Calculated properties

* bare Pt(111), reaction MoO2Cl2 → MoOCl2* + O* (dissociative adsorption), 1.07 nm² cell: r2SCAN+rVV10 (remark: this method missed its lab check on barriers; its electronic state is in doubt; other bonds change too) ΔE‡ (from the start of the path) 1.23 eV, saddle-point energy relative to the separated reactants -0.48 eV, activation energy for the back reaction 0.38 eV, overall kinetic barrier (largest cumulative energy climb between any state and a later one) 1.23 eV
* Σ3 (112)[1-10] symmetric tilt grain boundary in rock-salt ZrN: r2SCAN + Landauer transport (remark: this method missed its lab check on pure metals' clean boundaries) Sharvin-corrected specific resistance 1.51 fΩ m², mean probability of electron backscattering at the interface 63.2 %, G/A (Landauer) 0.4184 ×10¹⁵ S/m²
* Mg-doped, O-deficient tetragonal HfO₂ (P42/nmc) with Mg on 3.12% of cation sites and compensating vacancies on 1.56% of O sites, lattice-matched to the polar phase's (111) plane under -1% biaxial strain, own minimum-energy orientation, cation disorder from a single Hf₃₁MgO₆₃ SQS: r2SCAN+rVV10 (remark: not checked against measurements; the tetragonal cell is distorted, and is tetragonal only on average) calculated VBM–CBM gap (counting any defect levels) 4.86 eV
* Nb [#229], isolated [111] nanowire with a diameter of 0.57 nm, made, longitudinal transport at 300 K, 4 atoms per period: r²SCAN (remark: not checked against measurements; magnetic here, unlike the bulk, perhaps spuriously) ballistic conductance 3.36 G₀, specific ballistic conductance Gb/A 1.02 ×10¹⁵ S/m², specific ballistic conductance (G/A) divided by its bulk value 0.552, relative conductivity σ/σ_bulk (constant-τ approximation, same τ for both) 0.467, majority-spin fraction of the ballistic conductance 69 %
* a-InGaZnO₄ (cooling rate 3 K/ps), O atom (bonded to 1 In and 3 Zn at 1.96 to 2.20 Å), defect-free quenched configuration #7: r2SCAN with semicore states (remark: such values missed their lab check; a learned potential made the glass) ¹⁷O quadrupolar coupling constant C_Q -2.04 MHz
* diffusion of the Ni self-interstitial along the coincidence interface of NiAl(110) with bcc Ta(110), domain matching at 2:3 surface unit cells, 0° twist, Ta carrying strains of 0.1% and 0.1%: GGA-PBEsol (remark: the same calculation in r2SCAN missed its lab check; an idealized interface) ΔEm ([001]) 0.40 eV
* AlEt3 adsorbed on α-quartz SiO2(0001) with 9.7 geminal silanols per nm², 0.70 intact molecules per nm²: rev-vdW-DF2//r2SCAN+rVV10 (remark: the same calculation in r2SCAN+rVV10 missed its lab check; counts from the monomer, though the vapour can be largely dimers) electronic adsorption energy ΔE_ads, exothermic negative -0.97 eV
* amorphous Si3N4 with 4.3 NH2 and 4.3 NH per nm², reaction [C4H7O2]* + Ru(EtCp)2 → EtCp* + [C4H7O2]Ru(EtCp) (Ru(EtCp)2 = bis(ethylcyclopentadienyl)ruthenium) at a full inhibitor layer of butanoic acid (bound by nPrCOOH + NH2* → C4H7O2* + NH3; 4.3 per nm²), less one molecule per cell,, 1.16 nm² cell, gas at 10 Pa: transition-state theory on r2SCAN+rVV10 (remark: not checked against measurements; from a constrained structure, not a true saddle; its edge-sharing tetrahedra may be unusually reactive; one patch of a glass that a learned potential made; the slab has a lower form; with estimated vibrations) log10 of the prefactor of the reaction from the adsorbed state in s⁻¹ at 250 °C 12.9, log10[k(250 °C)/s⁻¹] for the adsorbed precursor state reacting -38.0